Within G0W0 from r²SCAN, ordered CsMg₀.₅Zn₀.₅As [P4̄m2] is found to have a quasi-particle gap from single-shot GW of 1.53 eV. Within r2SCAN, Ba₂PtAu₂ [Cmcm] is found to have a shear modulus of elasticity of 16 GPa and a modulus of elasticity of 44 GPa. Within r2SCAN, the (001) surface of NiIr2Ga2Ge2 [P4/mmm] (no spin) is found to have an electron work function of 5.12 eV. Mg16Ge10Si6AsN31 [P1] was studied in DD-RSH-CAM with spin-orbit coupling, where its calculated DD-RSH-CAM E_g(min. direct) − E_g(fundamental) equals 0.01 eV. RbY₂InSe₄ [R3̄m] was studied in HSE06, where its calculated smallest direct gap equals 2.71 eV. Within derived from HSE06, and from the study of doping limits (r²SCAN, against HSE06's band edges), Gd2S3-type Sc₂O₃ is found to have a Fermi energy range ΔE_F between the two doping limits of 3.71 eV. Within r2SCAN, NiZnAs [P4̄2m] is found to have a compression modulus of 121 GPa. SrRu₂As₂ [I4/mmm] was studied in r2SCAN, where its shear modulus of elasticity equals 43 GPa and its modulus of elasticity equals 109 GPa. Within r2SCAN, the (110) surface of CoBe4Al [F-43m] (no spin) is found to have a surface energy σ of 2.76 J/m^2. The (012) surface of Ta3VNi2 [Fmm2] was studied in r2SCAN, where its surface energy σ equals 2.78 J/m^2. Fe₉Al [P4/mmm] was studied in r2SCAN, where its compression modulus equals 163 GPa. Within r2SCAN, MgPdSe₂(100) surface [P4₂/mmc] (remark: may be polar) is found to have a surface energy σ of 0.56 J/m^2.